DFT results

With HSE06, we obtain for SrSiH2 in P21/m a theoretical band gap of 0.0 eV.
Calculations on LuTh2SbO4 in #123 with r2SCAN yield a density of 9.70 g/cm³, an energy above competing phases of 51 meV/atom and a cohesive energy of 7.16 eV/atom.
Calculations on BeMnF4 in #35 with r2SCAN+U+rVV10 yield a formation energy of -3.2 eV per atom.
With r2SCAN, we obtain for CaPt2 in P63/mmc a magnetic moment of 0.0 μB per atom.
With PBE, we obtain for LaMgIO6 in #149 a density of 5.12 g/cm³, an energy above competing phases of -106 meV/atom and a cohesive energy of 4.68 eV/atom.
Calculations on PaCo2Si2 in #139 with r2SCAN yield a volume of 14 Å³ per atom.
With PBE, we obtain for Rh2VAl in #225 a volume of 14 Å³ per atom.
Calculations on GaCr4Se8 in #216 with PBE yield a volume of 22 Å³ per atom.
Calculations on La2NiPtO6 in #148 with r2SCAN yield a magnetic moment of 0.0 μB per atom.
Calculations on La2Mg2Pd9Al6 in #166 with PBE yield a formation energy of -0.8 eV per atom.
Calculations on LiCu3Tc2O6 in #12 with r2SCAN yield a largest atomic moment of 1.67 μB and a magnetisation of 0.00 T.
With r2SCAN, we obtain for ThCr2Si2-type LaCo2P2 (remark: the magnetic order is undecided) a magnetic moment of 0.0 μB per atom. In experiments on it, the saturation moment per atom is 0.156 μB (tetragonal, magnetic measurement).
Calculations on fergusonite CeNbO4 with r2SCAN (remark: the magnetic order is undecided) yield a magnetic moment of 0.2 μB per atom.
With HSE06, we obtain for K2TeO4 in Fd-3m a theoretical band gap of 4.6 eV.
Calculations on Rb2CdO2 in #60 with r2SCAN yield a magnetic moment of 0.0 μB per atom.
With HSEsol, we obtain for CsNaCdTe2 in #67 a theoretical least direct gap of 2.43 eV, a density of 4.75 g/cm³ and an energy above competing phases of -13 meV/atom.